Crystal & Space group & Functional & Atomic volume [Å³/atom] \\
\hline
Ba5Ag6C32 & P2/m & r2SCAN+rVV10 & 15.3 \\